DFT results

1. O interstitial at the asymmetric 64° (8 -9 1 12)/(3 2 -5 -18) grain boundary in hcp Ru, site ranked 116 of 159 by stability with a machine-learned interatomic potential (1 = most stable), 0.8 solute atoms/nm²: RPBE (remark: not checked against measurements) ΔE_seg (reference: solute at its most stable site in bulk Ru, negative = favourable) -0.51 eV